Calculated properties

GGA-PBE gives the delafossite CoO₂Pd (112̄0) surface (5.7 Å slab) a surface formation energy of 1.41 J/m2.

GGA-PBEsol predicts that ordered Zr₀.₅Ti₀.₅O₂ (I4̄m2) has a cell parameter a of 3.887 Å, a lattice parameter c of 10.15 Å, a mass per unit volume of 4.400 g/cm³, an average nearest-neighbor distance ⟨dNN⟩ of 1.980 Å and an average distance from Zr to its 6 nearest neighbors of 2.074 Å. Measurements on Zr0.5Ti0.5O2 (orthorhombic, Pbcn) find a density of 5.15 g/cm³ (theoretical density from unit cell).

PBEsol+SOC predicts that ordered Ge₀.₇₅Si₀.₂₅ (Cm) (remark: doubtful: it includes the strain energy of another functional's geometry) has a ΔEf of 0.03 eV atom⁻¹.

PET-MAD-S 1.6 (machine-learned potential) gives a neutral missing Sb atom (next to 3 Se and 3 Te) in a sheet of Sb₂Se₂Te (biaxial strain ε∥ = +1.5%, cell size 35 atoms, pure-element references) an E_form of 1.17 eV.

GGA-PBE predicts that the ordered In₀.₅Ga₀.₅Sb₀.₅As₀.₅ (112̄0) surface (P3m1) (6.6 Å slab) has an average nearest-neighbor distance ⟨dNN⟩ of 2.575 Å, a film thickness measured between the outermost atomic centers of 4.899 Å and a min. internuclear distance of 2.453 Å.

GGA-PBEsol predicts that a neutral missing Nb atom (5-fold site) in a sheet of Nb₂O₅ (O-rich limit, 28-atom supercell) has an E_form of 4.63 eV.

r²SCAN predicts that an As atom occupying a S lattice site in rock-salt MgS (1 of 16 replaced) has a cell parameter a of 5.226 Å, a mean distance between the dopant and its 6 nearest neighbours of 2.656 Å and a relative change in volume per atom of 1.305 %.

vdW-DF-cx gives Al₃InN₆Sc₂ (Cm) a cell volume per atom of 10.3 Å³/atom.

GGA-PBEsol gives the (110) surface of InAlN2 (I-42d) (6.6 Å film) a surface formation energy of 1.91 J/m2.

r²SCAN predicts that pyrite-type OsS₂ has a cell parameter a of 5.644 Å, a mass per unit volume of 9.395 g/cm³, an average nearest-neighbor distance ⟨dNN⟩ of 2.280 Å and a min. internuclear distance of 2.240 Å. In experiments on OsS2 (Pa-3), a = 5.62 Å (erlichmanite, approximate value) and the density is 9.59 g/cm³ (erlichmanite (pyrite type), calculated from X-ray cell).

RPBE gives N₂WZr (P6̄m2) a DOS within ~0.4 eV of EF of 0.370 states/eV per atom.

MACE-MPA-0 (machine-learned potential) predicts that a neutral missing Hf atom (site 2 of 4) in Hf₈N₅ (P4̄m2) (Hf-rich limit, 26-atom supercell) has an E_form of 2.80 eV.